Calculated properties

Crystal, Symmetry, Functional, Remark, Formation energy referenced to the Pbcm phases of PbO and SrO [meV/atom]
SrPb3O4, "Pm, No. 6", HSE06, doubtful: it includes the strain energy of another functional's geometry, 30.44